Simulation summary

loss of hydrogen to the surface, cyclo[CCH₂CH₂CHCHCHCH₂CH]* → cyclo[CCH₂CHCHCHCHCH₂CH]* + H*, on Al-terminated θ-CuAl₂(001) / harmonic transition-state theory on r2SCAN+rVV10//rev-vdW-DF2 (remark: the same calculation in rev-vdW-DF2 missed its lab check on barriers) / log10 of the forward rate constant in s⁻¹ (200 °C) 0.7 / log10 of the forward rate constant in s⁻¹ (300 °C) 2.9 / log10 of the forward rate constant in s⁻¹ (400 °C) 4.5 / log10 of the backward rate constant in s⁻¹ (300 °C, per site at unit coverages) 6.1